Task: estimate the r2SCAN+rVV10 result for the band of the O-H stretch of hydrogen-bonded OH bonded to two Zn (one mode per cell) at the reacting site after the step O-H* + AlMe3 → O-AlMe2* + CH4 on OH-terminated amorphous InGaZnO4 (6.9 OH nm⁻²) (slab model with a cell area of 1.2 nm²) (remark: one small patch, and a learned potential made the glass; the product may have lower forms).
Answer: avg. bond length (stretching bonds) 0.974 Å, longitudinal interatomic force constant (Cartesian IFC) of the bond 44.2 eV/Å² and H···O hydrogen bond distance 2.04 Å

Task: estimate the r2SCAN+rVV10 result for an antiparallel bilayer of GaSe-type InTe with its upper layer shifted 1/6 of the cell's long diagonal from AbbA AccA stacking (sites lettered from the bottom, anions in capitals, AbbA BaaB is at 1/3) (remark: not checked against measurements).
Answer: energy relative to AbbA BaaB stacking 62.12 meV per unit cell and interlayer separation measured between the facing planes of atoms 3.890 Å

Task: estimate the LDA on rescaled PBEsol geometries result for the [-111] step on the (211) surface of W [Im-3m] (no reconstruction, monolayer-high, from the (734) vicinal surface with 15.6 Å wide terraces) (remark: the same calculation in r2SCAN+rVV10 missed its lab check; not converged with the slab's thickness or the k-mesh).
Answer: formation energy per step-edge period 192 meV and step energy per unit length 70.4 meV/Å

Task: estimate the r2SCAN result for an O atom (bonded to 1 In and 2 Ga; 2.67 Å from the defect) at an O vacancy with one H 2.3 Å away (charge -1; as H on metal; the missing O was bonded to 1 In and 3 Ga; the metals nearest to the vacant site are Ga at 1.6 Å, Ga at 1.7 Å, Ga at 2.3 Å, In at 2.7 Å and Ga at 3.3 Å) in a-InGaO (In:Ga = 1:2) (remark: such values missed their lab check; a learned potential made the glass; metals trap two of the electrons, and in HSE06 such forms are almost never as stable as charge +1; the sign means little, as η is near 1).
Answer: oxygen-17 quadrupolar coupling C_Q -4.85 MHz and EFG tensor asymmetry 0.91

Task: estimate the r2SCAN result for Cl on Se's site next to interstitial H in zinc-blende ZnSe [F-43m] (charge 0) (remark: such values missed their lab check, which had only other elements).
Answer: initial-state contribution to the Zn 2p XPS binding-energy shift from the pristine crystal, averaged over 2 atoms 2.0 Å from the defect centre -0.12 eV, initial-state contribution to the Zn 2p XPS binding-energy shift from the pristine crystal, averaged over 2 atoms 3.1 Å from the defect centre 0.09 eV, initial-state contribution to the Se 3d XPS binding-energy shift from the pristine crystal, averaged over 4 atoms 3.7 Å from the defect centre -0.08 eV, initial-state contribution to the Se 3d XPS binding-energy shift from the pristine crystal, averaged over 2 atoms 4.0 Å from the defect centre 0.10 eV, initial-state contribution to the Zn 2p XPS binding-energy shift from the pristine crystal, averaged over 2 atoms 4.2 Å from the defect centre -0.07 eV and initial-state contribution to the Se 3d XPS binding-energy shift from the pristine crystal, averaged over 4 atoms 4.6 Å from the defect centre 0.02 eV

Task: estimate the harmonic transition-state theory on r2SCAN+rVV10//rev-vdW-DF2 result for the reaction AlCpCl* → AlCl* + (Cp)* on Al/Cu-terminated η2-CuAl(001) (axes b < c < a) (remark: the same calculation in rev-vdW-DF2 missed its lab check on barriers).
Answer: log10 k_fwd (s⁻¹) at 200 °C 7.5, log10 k_fwd (s⁻¹) at 300 °C 8.2, log10 k_fwd (s⁻¹) at 400 °C 8.8 and log10 of the site-normalized backward rate constant in s⁻¹ at unit coverages, 300 °C 7.8

Q: What does r2SCAN+rVV10 give for one N2 molecule in Sc2O3 in non-crystalline form (remark: not checked against measurements; a learned potential made the glass; for the intact gas, which may also react with the glass; in some cells a lower path may be missing, or the gas is partly an ion, which semilocal DFT favours, or one of the path's saddles is unconfirmed, so the barrier may be too low)?
A: The activation energy for permeation, from the gas phase to the top of the easiest path through the glass (median of 5 cells) is 4.13 eV, the median ZPE-corrected permeation barrier over 5 cells, from the free gas to the highest point of the easiest path through the amorphous network is 4.19 eV, the energy barrier for diffusion along the easiest path through the glass (highest point minus lowest-energy site, median of 5 supercells) is 2.89 eV and the diffusion barrier including zero-point energy, from the lowest-energy site to the top of the easiest path through the glass (median over 5 cells) is 2.87 eV.

Q: What does ωB97M-V/SMD//B3LYP-D4 give for the third intermediate in the aqueous cleavage of the Si-N bond of Si(OSiH3)2(NH2)-NHSiH3 (a cluster model of silicon oxynitride) by HF with H3PO4 (3 further explicit waters, etchant at 1 mol/L, its parts already together, associative path; at this point: adduct)?
A: The Wiberg bond index (WBI) for the Si-N bond to the departing group is 0.45, the IAO charge on the central Si atom is 1.81 e, the IAO atomic charge on the departing N atom is -0.91 e and the Wiberg bond index (WBI) for the new Si-F bond is 0.49.

Q: What does r2SCAN give for a pair made of a Ga-site vacancy and a Zn atom occupying a Ga lattice site (V_Ga–Zn_Ga) in hexagonal GaN (M_tot = 3 μ_B at q = -1, M_tot = 2 μ_B at q = -2) (remark: the spin is unsure; the pair isn't bound at some charges; such values missed their lab check)?
A: The E_rel (q = -1, from the q = -2 geometry) is 0.36 eV, the Huang-Rhys parameter for charge state -1, from the relaxed geometry of charge state -2 is 8.1, the ħω_eff, charge state q = -1, along the -1/-2 configuration coordinate is 33 meV, the E_rel (q = -2, from the q = -1 geometry) is 0.38 eV, the Huang-Rhys parameter for charge state -2, from the relaxed geometry of charge state -1 is 8.0 and the ħω_eff, charge state q = -2, along the -1/-2 configuration coordinate is 36 meV.

Q: What does r2SCAN+rVV10//rev-vdW-DF2 give for the reaction Ni(CH2CHCH2)2* → Ni(CH2CHCH2)(CH2CHCH)* + H* on Al/Ni-terminated NiAl(110) precovered with 22.4 Ni per nm² (0.94 nm² cell) (remark: the same calculation in rev-vdW-DF2 missed its lab check on clean surfaces' barriers; the surface itself rearranges; may include the slab's own magnetism; it binds differently on the clean surface)?
A: The transition-state destabilisation relative to the clean surface, both energies referenced to the gas (positive = less stable) is -2.07 eV.

Task: estimate the r2SCAN molecular dynamics result for one impact of a neutral 5 eV Cl atom on bare (111) face of Cu (normal incidence, impact parameters 0.71 Å and 1.90 Å to two topmost Cu atoms, T = 0 K) (remark: one trajectory, not a mean).
Answer: maximum depth d_max of Cl below the topmost host atom (negative above it) -1.27 Å and projectile–Cu distance of closest approach 1.60 Å

Q: What does HSE06 on r2SCAN geometries give for an H atom (of a hydroxyl; nearest O at 0.980 and 1.78 Å; its O has Zn at 2.01 Å (which has 4 O), In at 2.24 Å (4 O)) at interstitial H (charge -1; as a hydroxyl; nearest metals Zn at 2.5 Å, Zn at 2.6 Å, In at 2.7 Å, In at 2.8 Å and In at 3.1 Å) in amorphous In-Ga-Zn oxide (In:Ga:Zn = 1:3:6) (remark: such values missed their lab check, which had only other elements; a learned potential made the glass; metals trap two of the electrons, and in HSE06 such forms are almost never as stable as charge +1)?
A: The C_Q(²H) is 0.243 MHz and the EFG tensor asymmetry is 0.04.

Task: estimate the harmonic transition-state theory on RPBE//rev-vdW-DF2 result for the reaction Ni(CH2CHCH2)(Cp)* → Ni(CH2CHCH2)* + (Cp)* on Si-terminated NiSi2(111) precovered with 7.8 Cl per nm² (1.15 nm² cell) (remark: the surface itself rearranges; the layer rearranges into a higher form than its reference, and a lower one may exist; DFT didn't follow the whole path; may be too fast, as any rise to the separated fragments isn't counted).
Answer: log10 k_fwd (s⁻¹) at 200 °C -33.5, log10 k_fwd (s⁻¹) at 300 °C -25.6, log10 k_fwd (s⁻¹) at 400 °C -20.0 and log10 γ (reaction probability per gas-phase collision with the surface, no blocking by the layer, 300 °C) -42.9

Task: estimate the r2SCAN-D4//ωB97X-D3(BJ) result for the product complex of the gas-phase silylation InF3 + SiHCl3 → In(SiCl3)F2 + HF (singlet) (remark: not checked against measurements).
Answer: enthalpy minus the summed enthalpies of the isolated reactants, all at 298 K -67.4 kJ mol⁻¹

Q: What does LAK on r2SCAN geometries give for an O atom (bonded to 1 Ga and 3 Zn at 1.85 to 2.12 Å) in a-GaZnO (Ga:Zn = 1:1) (defect-free, melt-quenched sample 8) (remark: such values missed their lab check; a learned potential made the glass; the sign means little, as η is near 1)?
A: The oxygen-17 quadrupolar coupling C_Q is -2.55 MHz.

Q: What does RPBE give for O diffusion along the Σ7 (21-30)[0001] symmetric tilt grain boundary in hcp Ru (remark: the same calculation in r2SCAN missed its lab check)?
A: The migration activation energy E_m of the O interstitial along [0001] is 0.67 eV and the migration activation energy E_m of the O interstitial along [4-510] is 2.13 eV.

Task: estimate the HSE06 ΔSCF on r2SCAN+rVV10 geometries result for a surface O atom (bonded to H and In, and to In of the adsorbate; 0.8 Å above the adsorbate-free surface's top heavy atom) beside the adsorbed product of the step O-InMe2* + H2O → O-InMe(OH)* + CH4 (earlier: InMe3 binds at O-H and loses Me as CH4) on OH-terminated bixbyite In2O3(111) with a bridging OH density of 3.4 nm⁻² (0.56 nm⁻² coverage) (remark: its lab check passed, but had no case like this; the product may have lower forms).
Answer: O 1s binding energy (referenced to the vacuum level of the adsorbate-free surface, calibrated to one measured line) 535.82 eV and O 1s relative binding energy (substrate line set to zero) 1.99 eV

Task: estimate the r2SCAN+rVV10 result for ZnEt2 adsorbed on bare monoclinic WO3(001) (intact molecule, surface coverage 0.92 nm^-2) (remark: not checked against measurements; the gap nearly closes, so it's sensitive to the cell and method; at best metastable, as a reacted form is lower in r2SCAN+rVV10).
Answer: adsorption energy (negative if bound) -1.07 eV

Q: What does r2SCAN on HSE06 geometries give for a pair made of an O atom occupying a N lattice site and a Ge atom occupying an Al lattice site (O_N–Ge_Al) in wurtzite AlN (charge -1, spin 1/2, about C1 symmetry, nucleus: Ge with 2 N at 1.98 to 2.02 Å, part of the defect and with the most spin) (remark: this charge is never the stable one)?
A: The germanium-73 quadrupole coupling constant (QCC) is -46.8 MHz and the ∫(ρ↑ − ρ↓) dV over the atom's Voronoi cell is 0.332 electrons.

Q: What does r2SCAN on HSE06 geometries give for a pair made of a W atom occupying a Hf lattice site and a Sc atom occupying a Hf lattice site (W_Hf–Sc_Hf) in ordered Hf0.5Zr0.5O2 [Pc] (polar orthorhombic phase, Hf and Zr in alternate (001) planes, charge 0, spin 1/2, about C1 symmetry, nucleus: W with 7 O at 1.94 to 2.23 Å, part of the defect and with the most spin) (remark: transition-metal guests' couplings missed their lab check; the orbital term is left out, and may be large; the isotropic part lacks core polarization; in a test radical the isotropic part was over 25% off the all-electron value)?
A: The ¹⁸³W anisotropic HFCC (A∥ − A_iso)/2 is -30.9 MHz.

Task: estimate the PBEsol on r2SCAN geometries result for an added Sb atom in a-Zr41Si11N48 (optimized from starting points in the largest free-volume pockets, avg. over sites) (remark: not checked against measurements; a learned potential made the glass).
Answer: E_sol vs. bulk Sb 0.49 eV

Task: estimate the r2SCAN+rVV10 with HSE06 band edges result for a Ta atom occupying a Sb lattice site (Ta_Sb) in stibnite Sb2S3 (Wyckoff position 4c, coordinated by 5 S at an average distance of 2.70 Å) (remark: a lower state may be missing).
Answer: 0–0 transition energy for hole capture starting from charge state +1 1.37 eV, lattice relaxation energy for hole capture by the +1 charge state 0.31 eV, average phonon energy for hole capture in charge state +1 23 meV, lower limit of the Huang-Rhys parameter for hole capture at q = +1 13.6, classical barrier ΔE_b for non-radiative hole capture in the +1 charge state 0.91 eV and full width at half maximum of the emission band at 300 K for hole capture at charge +1 0.31 eV

Q: What does rev-vdW-DF2 give for the gas-to-solid reaction forming one MoSi2(s) from Mo(PF3)6(g) and 4 SiH3Cl(g), with 6 PF3(g), 2 SiCl2(g) and 6 H2(g) as by-products (remark: this method missed its lab check, putting depositions too far uphill)?
A: The ΔG at 200 °C with each gas at 1 bar is -2.98 eV, the ΔG at 300 °C with each gas at 1 bar is -4.25 eV and the ΔG at 400 °C with each gas at 1 bar is -5.52 eV.

Q: What does r2SCAN+rVV10 give for layered hexagonal (held flat) GaN with Cr on 16.7% of the cation sites (stress-free, one quasi-random Ga40Cr8N48 cell) (remark: not checked against measurements)?
A: The unit-cell parameter a is 3.345 Å and the cell length c is 4.523 Å.

Q: What does r2SCAN give for an In atom (bonded to 5 O; 3.52 Å from the defect) at an O vacancy with one H 3.4 Å away (charge -1; as H on metal; the missing O was bonded to 4 Zn; the metals nearest to the vacant site are In at 1.8 Å, Zn at 1.9 Å, Zn at 1.9 Å, Zn at 2.7 Å and Zn at 3.1 Å) in a-InZnO (In:Zn = 1:3) (remark: not checked against measurements; a learned potential made the glass; it may ionize in a larger cell; metals trap two of the electrons, and in HSE06 such forms are almost never as stable as charge +1; without the cell's charged background, about 0.2 eV higher per unit of positive charge; with the core hole its sign may differ)?
A: The initial-state In 1s core-level shift (CLS) from the mean In binding energy in the defect-free film is -0.20 eV and the initial-state ΔBE(In 1s) vs. the same atom without the defect is -0.06 eV.

Task: estimate the rev-vdW-DF2 result for Zn_3/Ge(100)-p(2×2), clean, asymmetric dimers (most stable configuration found, no reaction with the surface) (remark: the same calculation in r2SCAN+rVV10 missed its lab check; may include a change of the surface itself).
Answer: per-atom dissociation energy of the supported cluster into isolated adatoms 0.11 eV, ΔE for detaching one adatom to infinite separation on the surface 0.28 eV, per-atom energy with the bulk metal as zero 0.14 eV and per-atom atomization energy of the supported cluster, to free atoms and the bare surface 0.97 eV

Task: estimate the HSE06 result for Ag_i near the a-HfO2/a-InGaZn4O7 interface (3.7 Å from interface 2 on the a-InGaZn4O7 side, q = +5: 4 O neighbours, q = +1: 3 O + 3 Zn neighbours) (remark: one site in one model; a metastable level; the glass itself may hold the carrier; includes a wider rearrangement of the stack; the defect moves or rebonds away from this site; its depth differs with its charge; includes rebonding).
Answer: unrelaxed trap level (+2 → +1, initial-state geometry) above the valence band top of amorphous InGaZn4O7 2.56 eV, reorganisation energy released in charge state +1 after vertical charge transition from +2 1.85 eV and mass-weighted structural difference between the equilibrium geometries in charge states +2 and +1 40.1 amu^½ Å

Q: What does r2SCAN+rVV10 with PBEsol's Born charges and ε∞ give for perovskite SrZrO3 with 1 Sr vacancy and 1 O vacancy in 8 formula units (lowest arrangement found, stress-free, space group Pm, pseudocubic axes a ≤ b ≤ c, single domain at 0 K and fixed strain) (remark: not checked against measurements)?
A: The differential permittivity along c averaged over fields from −1 to +1 MV/cm is 30.4, the polarization change ΔP along c under an applied field of 1 MV/cm is 2.60 μC/cm² and the c-axis energy storage density (ESD) at 1 MV/cm is 1.29 J/cm³.

Task: estimate the TASK on r2SCAN geometries result for a 3C-SiC crystal (F-43m) with 1.5×10²¹ thallium atoms per cubic centimeter incorporated on 3.12% of its silicon sites (neutral dopants in a periodic supercell, undoped r2SCAN lattice parameters, without SOC) (remark: not checked against measurements; its carriers are neither clearly free nor bound).
Answer: dopant-induced CB edge shift (host-core reference) 0.174 eV, fraction of spectral weight preserved at the conduction band edge 93 %, thallium character of the conduction band edge 3.2 % and CBM spin splitting (minority − majority) 0.006 eV

Q: What does RPBE give for a 4-atom Co cluster on bare CoSi2(111), ending in a Si-Co-Si trilayer (most stable configuration found, no reaction with the surface) (remark: the same calculation in r2SCAN+rVV10 missed its lab check; the flat form isn't level)?
A: The per-atom dissociation energy of the supported cluster into isolated adatoms is -0.35 eV, the ΔE for detaching one adatom to infinite separation on the surface is 0.06 eV, the per-atom energy with the bulk metal as zero is -0.17 eV, the per-atom atomization energy of the supported cluster, to free atoms and the bare surface is 4.52 eV and the fragmentation energy, N → 2 + 2 atoms, both fragments adsorbed is 1.64 eV.

Q: What does ωB97M-V/SMD//B3LYP-D4 give for the aqueous scission of the silicon–nitrogen bond in Si(NH2)3-N(CH3)SiH3 (a molecular model for SiCN) by HF in the presence of H3O⁺ (3 additional explicit water molecules, 1 M preassociated etchant, associative pathway) (remark: this method missed its lab check; in ωB97M-V/SMD it lies below a neighboring minimum, so is no barrier from that side)?
A: The Gibbs free energy of TS5 (H transfer) relative to the separated reactants at 25 °C is -124.4 kJ mol⁻¹.

Task: estimate the HSE06//r2SCAN+rVV10 result for the reaction 1/2 O2(g) → O(surface) on H-saturated 4H-SiC(000-1) (one H on each topmost C) after 12.2 O/nm² of adsorption (in-plane supercell area: 0.98 nm2) (remark: r2SCAN+rVV10 missed its lab check on metals; a rebuilt layer, which a real surface needn't reach; on the hexagonally stacked one of this polytype's two terraces).
Answer: average reaction energy from zero to this coverage -3.03 eV and average reaction energy from 6.1 per nm² to this coverage -3.81 eV